Ni-Cu-Al compound NiCuAl2 (Fm-3m); r²SCAN; formation energy from the elements -0.47 eV atom⁻¹